Simulation summary

hydrogen-passivated silicon (001) 2×1 surface having SB steps with rebonded edge atoms, reaction SiH4(g) + H* → SiH3* + H2(g) (exchange with a surface group; the molecule's Si atom gives one of its own H atoms to the leaving group, and takes the surface's) at a surface Si atom that is rebonded to a step, 4.73 nm² surface cell; r2SCAN+rVV10; Si-Si internuclear distance across the new bond in the optimized product structure: 2.33 Å; interatomic distance of the newly created Si-H bond in the reaction product: 1.49 Å
Si(001)-(2×1) with spectator H adatoms and a single Ge atom in the closest equivalent top-layer site without a direct bond to the reaction site, reaction SiHCl3(g) → SiHCl2* + Cl* (dissociative adsorption) at the two atoms of one dimer (bare Si and bare Si), 2.36 nm² surface cell; r2SCAN+rVV10; Si-Si internuclear distance across the new bond in the optimized product structure: 2.34 Å; interatomic distance of the newly created Cl-Si bond in the reaction product: 2.08 Å
otherwise H-terminated 4H-SiC(0001), reaction SiH2(g) → SiH2* (addition to dangling bonds; one Si atom bonds to the bare site) at a bare Si atom, H* on an Si next to the site, 0.98 nm² cell; r2SCAN+rVV10; Si-Si internuclear distance across the new bond in the optimized product structure: 2.35 Å